compound  system  method  remark  dissociation energy at 0 K [eV]
gas-phase dissociation SnF4(NCMe)⁺ (rearranged) → SnF3(NCMe) + F⁺  NCMe: acetonitrile  ωB97M-V//ωB97X-D3(BJ)  not checked against measurements  11.24
reaction Cr(CO)5⁺(g) → Cr(CO)4(g) + CO⁺(g)  -  ωB97M-V//ωB97X-D3(BJ)  not checked against measurements; far from the other functionals; a ground state's spin is unsure  8.30
gas-phase dissociation Sn(NEtMe)3⁻ → Sn(NEtMe)2⁻ + NEtMe  -  ωB97M-V//ωB97X-D3(BJ)  not checked against measurements  2.63
gas-phase dissociation RhH(chd)⁺ (rearranged) → RhH⁺ + chd  chd: 1,3-cyclohexadiene  ωB97M-V//ωB97X-D3(BJ)  not checked against measurements; far from the other functionals  3.82